Simulation summary

a single adsorbed tin atom on bare (0001)-oriented theta-TaN terminated by its tantalum plane (non-reacted adsorption configuration) was studied in RPBE (remark: the same calculation in r2SCAN+rVV10 missed its lab check), where its adatom binding energy Eb, free-atom reference (positive = bound) equals 3.97 eV.
Within r2SCAN+rVV10, an isolated Ta adatom on the bare MgO(100) surface (non-reacted adsorption configuration) (remark: this method missed its lab check) is found to have an adatom binding energy Eb, free-atom reference (positive = bound) of 1.95 eV.
Within r2SCAN+rVV10, a single Sn adatom on bare Si(100), with buckled dimers (p(2×2)) (unreacted with the surface) (remark: this method missed its lab check; may include a change of the surface itself) is found to have an adatom binding energy Eb, free-atom reference (positive = bound) of 3.48 eV.
a single Pd adatom on monolayer MoS2 (unreacted with the surface) was studied in rev-vdW-DF2 (remark: the same calculation in r2SCAN+rVV10 missed its lab check), where its adatom binding energy Eb, free-atom reference (positive = bound) equals 2.34 eV.
an isolated Bi adatom on Cu(100) (non-reacted adsorption configuration) was studied in GGA-PBEsol (remark: the same calculation in r2SCAN+rVV10 missed its lab check), where its adatom binding energy Eb, free-atom reference (positive = bound) equals 3.66 eV.
Within HSE06+D3(BJ)//r2SCAN+rVV10, a single Mo adatom on chlorinated monoclinic HfO2(-111), with 2.3 terminal Cl and 6.9 bridging Cl per nm² (reacted surface configurations included) (remark: the same calculation in r2SCAN+rVV10 missed its lab check; it reacts with the surface, and a lower structure may well be missing; the program warned about an electronic state) is found to have an adatom binding energy Eb, free-atom reference (positive = bound) of 1.60 eV.
a single Cu adatom on Ge(100)-(2×1), with one H on each dimer atom (unreacted with the surface) was studied in GGA-PBEsol (remark: the same calculation in r2SCAN+rVV10 missed its lab check; an atom lies within the surface), where its adatom binding energy Eb, free-atom reference (positive = bound) equals 2.26 eV.
a single Ni adatom on monolayer h-BN (non-reacted adsorption configuration) was studied in HSE06+D3(BJ)//r2SCAN+rVV10 (remark: the same calculation in r2SCAN+rVV10 missed its lab check), where its adatom binding energy Eb, free-atom reference (positive = bound) equals 0.23 eV.
an isolated Ru adatom on Ta(110) (non-reacted adsorption configuration) was studied in r2SCAN+rVV10 (remark: this method missed its lab check), where its adatom binding energy Eb, free-atom reference (positive = bound) equals 6.91 eV.
Within r2SCAN+rVV10, a lone Pd adatom on TiN(111) with a complete NH adlayer where the next N atoms would sit (non-reacted adsorption configuration) (remark: this method missed its lab check; an idealized termination) is found to have an adatom binding energy Eb, free-atom reference (positive = bound) of 1.50 eV.
a single Al adatom on the Al(111) surface (non-reacted adsorption configuration) was studied in GGA-PBEsol (remark: the same calculation in r2SCAN+rVV10 missed its lab check), where its adatom binding energy Eb, free-atom reference (positive = bound) equals 2.97 eV.
Within RPBE, a single Ti adatom on Ti(0001) (unreacted with the surface) (remark: the same calculation in r2SCAN+rVV10 missed its lab check; the slab's magnetism may be an artefact) is found to have an adatom binding energy Eb, free-atom reference (positive = bound) of 4.11 eV.
a single Mo adatom on bare C54-TiSi2(001) (non-reacted adsorption configuration) was studied in r2SCAN+rVV10 (remark: this method missed its lab check; rests on an intact structure that is metastable against reacting with the surface; the thin slab distorts; the surface is metastable, as it has a lower form), where its adatom binding energy Eb, free-atom reference (positive = bound) equals 3.87 eV.
an isolated Cu adatom on Pt(111) (non-reacted adsorption configuration) was studied in RPBE (remark: the same calculation in r2SCAN+rVV10 missed its lab check), where its adatom binding energy Eb, free-atom reference (positive = bound) equals 2.79 eV.
a single W adatom on fluorinated α-Al2O3(0001), with 15.3 bridging F per nm² (non-reacted adsorption configuration) was studied in HSE06+D3(BJ)//r2SCAN+rVV10 (remark: the same calculation in r2SCAN+rVV10 missed its lab check), where its adatom binding energy Eb, free-atom reference (positive = bound) equals 0.33 eV.
Within RPBE, a single In adatom on Co(0001) (unreacted with the surface) (remark: the same calculation in r2SCAN+rVV10 missed its lab check) is found to have an adatom binding energy Eb, free-atom reference (positive = bound) of 2.41 eV.
Within rev-vdW-DF2, a single Mo adatom on monolayer MoTe₂ (non-reacted adsorption configuration) (remark: the same calculation in r2SCAN+rVV10 missed its lab check; an atom lies within the surface) is found to have an adatom binding energy Eb, free-atom reference (positive = bound) of 3.95 eV.
a single Ni adatom on bare GaAs(110) (including any reaction with the surface) was studied in HSE06+D3(BJ)//r2SCAN+rVV10 (remark: the same calculation in r2SCAN+rVV10 missed its lab check; an atom lies within the surface; it reacts with the surface, and a lower structure may well be missing), where its adatom binding energy Eb, free-atom reference (positive = bound) equals 2.92 eV.
an isolated Ir adatom on Ru(0001) (non-reacted adsorption configuration) was studied in GGA-PBEsol (remark: the same calculation in r2SCAN+rVV10 missed its lab check), where its adatom binding energy Eb, free-atom reference (positive = bound) equals 6.87 eV.
Within r2SCAN+rVV10, an isolated Ir adatom on the bare GaN(10-10) surface (non-reacted adsorption configuration) (remark: this method missed its lab check) is found to have an adatom binding energy Eb, free-atom reference (positive = bound) of 3.78 eV.
Within r2SCAN+rVV10, a single Ru adatom on bare AlN(10-10) (unreacted with the surface) (remark: this method missed its lab check) is found to have an adatom binding energy Eb, free-atom reference (positive = bound) of 3.03 eV.
Within r2SCAN+rVV10, a single Ir adatom on α-cristobalite SiO2(101) with 4.9 NH2 per nm² (non-reacted adsorption configuration) (remark: this method missed its lab check; the surface is metastable, as it has a lower form) is found to have an adatom binding energy Eb, free-atom reference (positive = bound) of 3.04 eV.
Within GGA-PBEsol, a single Pt adatom on Mo(110) (unreacted with the surface) (remark: the same calculation in r2SCAN+rVV10 missed its lab check; the program warned about an electronic state) is found to have an adatom binding energy Eb, free-atom reference (positive = bound) of 6.90 eV.
a single Ag adatom on bare ZrN(100) (unreacted with the surface) was studied in r2SCAN+rVV10 (remark: this method missed its lab check), where its adatom binding energy Eb, free-atom reference (positive = bound) equals 2.12 eV.